Relaxed structures from a DFT study of an O vacancy near the interface of orthorhombic Hf0.5Zr0.5O2(100) on amorphous Al2O3

They can include metastable forms and reference structures, such as a clean host or a free molecule. Learned potentials proposed many of the starting structures, and made any amorphous part.

A periodic cell (Al108Hf50O361Zr50, charge -1, net moment 1 μB), relaxed in HSE06:
569
Lattice="11.3553 11.343 0 -11.2586 11.343 0 0 0 24.4208" pbc="T T T"
O -7.69 8.178 0.119
O 3.619 8.178 0.12
O -3.764 8.667 0.097
O 7.543 8.672 0.104
O -6.827 10.782 0.092
O 4.474 10.787 0.083
O -5.056 12.95 0.102
O 6.252 12.947 0.096
O -4.148 15.315 0.063
O 7.162 15.317 0.056
O 1.388 3.397 0.171
O -2.672 6.105 0.173
O 1.427 14.738 0.171
O -6.555 15.848 0.247
O 4.749 15.842 0.226
O -2.625 17.45 0.185
O -1.232 10.07 0.393
O 10.076 10.073 0.391
O -0.166 6.458 0.513
O -9.499 10.996 0.514
O 1.8 10.995 0.512
O -2.292 13.536 0.489
O 9.009 13.532 0.472
O -0.119 17.808 0.514
Zr 6.406 11.12 0.946
Zr -4.9 11.123 0.95
Zr 4.148 6.397 1.068
Zr -9.342 12.985 1.135
Zr 1.959 12.983 1.135
Zr 4.196 17.73 1.054
Zr -2.437 4.253 1.153
Zr -0.203 8.31 1.229
Zr -2.393 15.598 1.161
Zr -0.156 19.659 1.235
Hf 1.084 5.071 1.423
Hf 1.126 16.414 1.42
Hf -3.748 7.217 1.504
Hf -8.059 9.74 1.463
Hf 3.246 9.745 1.458
Hf 9.915 11.97 1.549
Hf -5.719 14.394 1.477
Hf 5.587 14.394 1.464
Hf -3.701 18.568 1.517
Hf -1.393 11.968 1.554
O -7.478 13.185 1.805
O 3.823 13.19 1.793
O 8.154 10.977 1.949
O -3.156 10.969 1.956
O -0.652 4.057 2.07
O 1.535 8.624 2.074
O -0.614 15.411 2.083
O 1.585 19.968 2.074
O -5.379 6.197 2.234
O 5.913 6.239 2.28
O -1.855 7.934 2.418
O 5.087 10.227 2.437
O -1.806 19.277 2.422
O 0.418 1.16 2.484
O 2.799 5.663 2.532
O -6.22 10.232 2.461
O 0.458 12.505 2.488
O 2.843 17.003 2.517
O -3.955 14.776 2.572
O 7.354 14.77 2.558
O -7.451 8.019 2.736
O 3.85 8.02 2.744
O -5.205 12.579 2.715
O 6.098 12.578 2.707
O 1.632 3.425 2.799
O -2.938 5.679 2.797
O 1.667 14.765 2.795
O -2.902 17.029 2.815
O -0.761 10.315 2.881
O -0.708 21.658 2.874
O 0.383 6.434 3.09
O -4.205 8.563 3.092
O 7.109 8.583 3.086
O -8.655 10.974 3.108
O 2.641 10.979 3.096
O 0.425 17.779 3.092
O -1.866 13.14 3.205
O 9.448 13.146 3.194
O -6.376 15.324 3.22
O 4.928 15.315 3.207
Zr -2.515 9.666 3.712
Zr 8.795 9.675 3.719
Zr -6.908 11.991 3.734
Zr 4.395 11.989 3.726
Zr -0.156 2.908 3.78
Zr 2.109 7.451 3.792
Zr -0.117 14.253 3.789
Zr 2.164 18.784 3.789
Zr -4.716 5.14 3.864
Zr -4.669 16.489 3.882
Hf 3.079 4.108 4.133
Hf -1.418 6.384 4.079
Hf -5.973 8.66 4.088
Hf 5.344 8.662 4.084
Hf -10.5 10.913 4.1
Hf 0.801 10.92 4.103
Hf -3.694 13.202 4.09
Hf 7.612 13.201 4.078
Hf 3.125 15.44 4.117
Hf -1.369 17.725 4.086
O -3.562 11.135 4.631
O 7.755 11.151 4.616
O -8.044 13.397 4.636
O 3.248 13.387 4.63
O -1.273 4.363 4.664
O -5.842 6.633 4.703
O 0.969 8.888 4.658
O -1.245 15.705 4.677
O 1.017 20.223 4.651
O 5.504 6.64 4.792
O 0.173 1.304 5.116
O 2.426 5.854 5.142
O -2.081 8.118 5.085
O -6.605 10.402 5.111
O 4.704 10.395 5.052
O 0.197 12.646 5.121
O 2.471 17.183 5.114
O -2.028 19.46 5.091
O -4.314 14.893 5.193
O 6.997 14.892 5.177
O 1.336 3.568 5.42
O -3.197 5.844 5.38
O -7.736 8.133 5.383
O 3.566 8.141 5.383
O 10.401 10.39 5.443
O -5.434 12.648 5.382
O 5.866 12.65 5.383
O 1.371 14.905 5.418
O -3.183 17.19 5.419
O -0.907 10.383 5.457
O -0.163 6.594 5.804
O -4.662 8.878 5.79
O 6.669 8.897 5.763
O -9.195 11.11 5.824
O 2.111 11.13 5.815
O -2.404 13.393 5.828
O 8.926 13.409 5.806
O 4.415 15.665 5.832
O -0.112 17.938 5.804
O -6.87 15.693 5.856
Zr -2.549 4.099 6.413
Zr 4.208 6.412 6.427
Zr -0.288 8.643 6.416
Zr -4.791 10.911 6.397
Zr 6.519 10.911 6.404
Zr -9.292 13.147 6.414
Zr 2.011 13.151 6.419
Zr -2.519 15.447 6.441
Zr 4.284 17.716 6.409
Zr -0.235 19.995 6.404
Hf 0.963 5.16 6.744
Hf -3.536 7.437 6.713
Hf -8.043 9.708 6.743
Hf 3.25 9.729 6.736
Hf -1.277 11.974 6.732
Hf 10.045 11.991 6.722
Hf 1.011 16.501 6.731
Hf -3.479 18.808 6.743
Hf -5.756 14.228 6.763
Hf 5.545 14.225 6.755
O -0.716 4.013 7.312
O -5.22 6.292 7.255
O 1.529 8.61 7.318
O -2.989 10.843 7.315
O 8.344 10.908 7.307
O -7.464 13.062 7.296
O 3.82 13.135 7.325
O -0.685 15.364 7.32
O 1.591 19.949 7.304
O 5.986 6.535 7.51
O 0.476 1.135 7.726
O 2.739 5.681 7.736
O 4.978 10.347 7.657
O 0.503 12.476 7.727
O 7.32 14.778 7.745
O 2.778 17.032 7.692
O -1.779 7.972 7.759
O -6.251 10.215 7.787
O -3.991 14.772 7.772
O -1.712 19.308 7.753
O -2.847 5.691 7.988
O -7.404 7.966 8.007
O 3.886 7.993 8.003
O -5.109 12.503 8.05
O -2.841 17.051 7.998
O -0.595 21.566 8.026
O 1.628 3.416 8.064
O -0.662 10.216 8.051
O 6.205 12.523 8.05
O 1.654 14.756 8.067
O 0.387 6.328 8.446
O -4.131 8.538 8.448
O 7.211 8.707 8.363
O -8.604 10.82 8.495
O 2.672 10.839 8.499
O -1.853 13.129 8.489
O 9.479 13.146 8.478
O -6.343 15.306 8.489
O 4.966 15.363 8.488
O 0.434 17.651 8.453
Zr -4.662 5.173 9.008
Zr 2.152 7.392 9.025
Zr 2.18 18.72 9.011
Zr -0.168 2.87 9.059
Zr -2.455 9.723 9.086
Zr 8.859 9.749 9.062
Zr -6.868 11.933 9.053
Zr 4.458 11.877 9.054
Zr -0.14 14.209 9.058
Zr -4.663 16.522 9.111
Hf 5.536 8.073 9.348
Hf -10.465 10.81 9.301
Hf 0.833 10.813 9.316
Hf -1.377 17.724 9.35
Hf 3.13 4.053 9.387
Hf -1.411 6.408 9.358
Hf -5.913 8.576 9.404
Hf -3.65 13.204 9.432
Hf 7.672 13.203 9.418
Hf 3.171 15.314 9.376
O -5.909 6.545 9.835
O 0.972 8.802 9.946
O -8.044 13.322 9.935
O 1.003 20.152 9.925
O -1.186 4.392 10.015
O -3.578 11.178 9.983
O 7.752 11.186 9.998
O 3.273 13.295 9.962
O -1.154 15.705 10.013
O 2.524 17.06 10.229
O 0.221 1.186 10.287
O 2.346 5.734 10.29
O 0.253 12.543 10.301
O 7.127 14.956 10.319
O -2.002 8.135 10.415
O -4.251 14.911 10.409
O -1.971 19.456 10.396
O -3.22 5.898 10.546
O -6.553 10.325 10.506
O 3.659 8.008 10.64
O -0.987 10.435 10.647
O 10.333 10.429 10.634
O 4.663 10.476 10.637
O -3.14 17.167 10.586
O 1.314 3.46 10.726
O -7.772 8.052 10.668
O -5.514 12.67 10.727
O 5.853 12.73 10.703
O 1.38 14.811 10.732
O 6.729 8.859 10.95
O -4.514 8.898 11.009
O -0.217 6.629 11.195
O -9.174 10.924 11.19
O 2.05 10.901 11.215
O -2.355 13.358 11.174
O 8.978 13.385 11.162
O 4.436 15.572 11.232
O -0.122 17.96 11.168
O -6.926 15.54 11.251
Zr -9.372 12.904 11.526
Zr 1.936 12.879 11.534
Zr -2.668 4.163 11.648
Zr 4.161 17.611 11.636
Zr -0.199 20.092 11.644
Zr 4.058 6.212 11.669
Zr -0.237 8.759 11.661
Zr 6.48 10.838 11.652
Zr -4.785 10.851 11.703
Zr -2.621 15.478 11.691
Hf 0.775 5.057 11.86
Hf 0.852 16.394 11.876
Hf -3.404 18.742 11.919
Hf -3.423 7.418 11.965
Hf -7.916 9.534 12.113
Hf 3.426 9.523 12.079
Hf 10.051 11.943 12.175
Hf -1.238 11.95 12.181
Hf 5.375 14.047 12.226
Hf -5.916 14.054 12.229
O -5.398 6.843 12.343
O 5.881 6.802 12.272
O -0.858 4.122 12.669
O -2.865 10.685 12.716
O 8.44 10.666 12.701
O -0.789 15.472 12.668
O 2.402 17.268 12.725
O 2.298 5.917 12.757
O 1.501 8.527 12.79
O -7.838 13.305 12.771
O 3.46 13.323 12.775
O 1.555 19.875 12.787
O 0.387 1.635 12.919
O 0.44 12.984 12.935
O -4.159 14.717 12.995
O 7.155 14.703 12.951
O -2.997 5.705 13.1
O -1.63 8.089 13.139
O -0.196 10.349 13.135
O -2.943 17.047 13.106
O -1.585 19.42 13.113
O -0.135 21.689 13.108
O 5.225 9.732 13.202
O -6.103 9.785 13.186
O -5.153 12.244 13.22
O 6.121 12.219 13.19
O -7.489 7.697 13.435
O 3.803 7.685 13.432
O 7.382 8.221 13.798
O -3.918 8.261 13.833
O -1.871 1.959 13.911
Al -0.335 2.971 13.945
O 1.364 3.851 13.941
Al -5.678 7.804 13.89
Al 5.614 7.803 13.859
O -8.436 10.431 13.902
O 2.891 10.429 13.877
O -1.826 13.329 13.916
O 1.419 15.216 13.929
Al -0.281 14.325 13.953
Al 2.157 18.503 14.043
Al 2.094 7.164 14.054
Al -2.629 9.509 14.082
Al 8.662 9.486 14.055
O -6.86 15.144 14.143
Al 2.889 2.885 14.198
Al 1.221 9.915 14.181
Al 2.939 14.248 14.199
O 4.457 15.146 14.15
Al 1.249 21.249 14.19
Al -3.336 14.07 14.386
Al 7.976 14.062 14.352
O 0.299 6.378 14.505
O 0.358 17.718 14.468
Al -3.63 5.736 14.745
Al -3.585 17.09 14.742
Al -1.09 18.691 14.722
O -5.379 6.083 14.797
O 5.921 6.078 14.763
Al -1.138 7.359 14.752
Al 6.449 11.643 14.812
Al -4.855 11.664 14.848
Al -7.092 9.941 15.007
Al 4.224 9.923 14.992
Al 4.469 5.178 15.199
Al 4.518 16.523 15.205
O 1.581 8.433 15.29
O -3.521 10.549 15.273
O 7.771 10.518 15.253
O 1.634 19.764 15.288
O -3.219 4.131 15.409
Al 0.955 4.958 15.408
O 2.752 5.818 15.372
O -1.283 9.052 15.418
O -3.175 15.49 15.429
Al 1.012 16.314 15.405
O 2.801 17.165 15.36
O -1.229 20.384 15.39
O -6.033 8.522 15.495
O 5.275 8.498 15.488
O -4.257 13.144 15.508
O 7.058 13.123 15.469
O -0.511 3.863 15.594
O -10.533 10.96 15.638
O 0.788 10.971 15.635
O -8.888 13.403 15.559
O 2.404 13.438 15.562
O -0.455 15.22 15.594
O -2.4 6.599 15.738
O -2.34 17.942 15.734
O -6.237 11.308 15.813
O 5.074 11.298 15.796
O -8.067 9.928 16.529
O 3.249 9.922 16.517
Al -9.595 12.218 16.514
Al 1.718 12.234 16.509
Al -0.281 9.961 16.582
Al -0.248 21.289 16.578
Al -1.947 3.982 16.656
Al -1.891 15.34 16.658
Al 2.212 8.636 16.947
Al 8.211 10.292 16.947
Al 2.255 19.978 16.948
O 4.449 4.898 16.954
Al -5.184 8.147 17
Al 6.122 8.138 16.992
Al -3.082 10.298 16.964
O 4.488 16.245 16.959
O 1.162 5.219 17.231
Al -3.927 13.327 17.201
Al 7.372 13.317 17.166
O 1.21 16.575 17.228
O -2.233 2.318 17.269
O -3.45 8.628 17.338
O 7.857 8.62 17.331
O -2.176 13.674 17.271
O -4.661 6.46 17.436
O -1.479 10.905 17.444
O 9.813 10.893 17.433
O -4.606 17.794 17.424
Al 2.917 5.659 17.47
Al -6.965 10.991 17.498
Al 4.348 10.986 17.481
Al 2.963 17.005 17.483
Al -2.754 6.874 17.673
O 7.355 11.629 17.749
O 0.53 12.728 17.75
Al -2.702 18.218 17.669
O 0.472 1.371 17.752
O 3.08 7.378 17.778
O 0.717 9.162 17.811
O -3.938 11.635 17.77
O 3.127 18.724 17.782
O 0.758 20.501 17.809
O -5.965 9.412 17.936
O 5.347 9.407 17.927
O -8.474 11.955 17.868
O 2.838 11.955 17.857
O -4.81 14.564 17.901
O 6.495 14.566 17.852
Al -5.319 16.199 17.914
Al 5.988 16.197 17.905
O -2.326 5.072 17.989
O -2.272 16.421 17.996
Al 10.159 12.537 18.189
Al -1.136 12.552 18.185
O -0.981 7.143 18.265
O -0.935 18.489 18.269
Al 0.211 5.844 18.599
Al 0.255 17.189 18.602
O -6.196 11.65 18.999
O 5.109 11.64 18.992
Al -9.621 12.415 19.179
Al 1.692 12.414 19.174
O 3.1 5.338 19.299
Al 0.041 8.331 19.308
O 3.145 16.68 19.306
Al 0.088 19.675 19.311
O 1.207 6.991 19.494
Al -4.373 11.443 19.478
Al 6.935 11.442 19.462
O 1.253 18.334 19.497
Al -6.316 9.205 19.619
Al 4.992 9.21 19.61
O -3.329 6.801 19.726
O -5.401 16.281 19.682
O 5.909 16.271 19.672
O -3.284 18.145 19.733
O -1.13 2.091 19.762
O 1.664 2.83 19.753
O -0.465 4.718 19.773
Al 3.049 7.235 19.759
O -8.091 9.191 19.848
O 3.216 9.192 19.84
O -1.084 13.428 19.765
O 1.711 14.17 19.755
O -0.417 16.06 19.776
Al 3.094 18.579 19.767
O -6.323 7.467 19.873
O 4.985 7.472 19.872
Al -2.273 5.131 19.957
O -10.784 11.178 19.99
O 0.524 11.18 19.987
O 8.795 11.499 20.044
Al -2.226 16.476 19.964
O -1.476 8.897 20.142
O -2.521 11.493 20.075
O -1.429 20.24 20.146
Al 3.037 3.877 20.249
O -3.194 3.692 20.316
Al -5.003 6.45 20.343
O -6.822 14.177 20.342
O 4.485 14.174 20.34
O -3.143 15.033 20.322
Al 3.084 15.216 20.251
Al 0.065 3.181 20.405
Al 6.301 6.457 20.356
O -4.917 10.016 20.367
O 6.397 10.016 20.36
Al -6.821 12.42 20.444
Al 4.49 12.416 20.436
O -4.469 12.973 20.369
O 6.839 12.973 20.352
Al 0.111 14.521 20.408
O -8.5 11.878 20.513
O 2.81 11.876 20.506
Al -4.993 14.722 20.485
Al 6.315 14.719 20.491
Al -2.679 13.3 20.646
Al 8.63 13.305 20.633
Al 2.052 10.231 20.748
Al -1.069 10.588 20.669
Al 10.236 10.588 20.668
Al -9.256 10.233 20.753
O 0.822 8.934 20.975
O 0.87 20.277 20.978
Al -2.402 7.693 21.148
Al -2.356 19.036 21.152
O -1.986 5.988 21.566
O -1.942 17.331 21.573
O 3.035 7.17 21.815
O 3.082 18.511 21.813
O 2.496 4.293 21.941
O 2.54 15.634 21.94
O -3.566 8.711 22.035
O 7.737 8.709 22.039
O -6.268 11.642 21.97
O 5.041 11.64 21.962
O 0.199 2.752 22.118
O -4.89 6.255 22.081
Al -4.999 10.299 22.118
Al 6.31 10.296 22.112
O 0.24 14.097 22.122
O -4.851 17.604 22.095
O -5.032 14.873 22.298
O 6.281 14.865 22.297
Al 0.267 8.113 22.415
O -8.526 10.09 22.422
O 2.781 10.09 22.417
O -1.018 10.557 22.422
O 10.285 10.56 22.42
O -2.535 13.409 22.413
O 8.777 13.404 22.4
Al 0.313 19.457 22.417
O 0.467 6.355 22.451
O 0.511 17.699 22.45
O -6.013 8.888 22.565
O 5.295 8.889 22.57
Al 2.125 5.902 22.656
Al 2.169 17.244 22.652
Al -7.716 8.548 22.81
Al 3.592 8.551 22.811
Al 1.772 2.978 22.918
O -1.444 7.981 22.898
Al 1.815 14.321 22.919
O -1.399 19.326 22.901
Al -4.712 7.78 23.113
Al 6.594 7.783 23.126
Al -7.631 11.482 23.108
Al 3.676 11.486 23.098
Al -1.247 5.998 23.296
Al -1.201 17.344 23.303
Al -1.134 2.469 23.418
Al -2.467 9.576 23.413
Al 8.839 9.579 23.414
O -3.894 10.862 23.405
O 7.414 10.862 23.398
O -8.542 12.944 23.389
O 2.759 12.942 23.383
Al -1.089 13.815 23.429
Al 7.351 13.846 23.413
Al -3.969 13.852 23.409
Al -5.206 16.332 23.423
Al 6.103 16.329 23.413
O -1.274 4.223 23.779
O 0.806 8.937 23.838
Al 0.232 10.676 23.83
O -1.226 15.57 23.788
O 0.853 20.283 23.839
Al 0.281 22.02 23.829
O -0.181 1.096 24.233
O -0.138 12.437 24.237
O -5.382 6.687 24.336
O 2.429 5.832 24.383
O 5.932 6.686 24.358
O 2.473 17.171 24.376
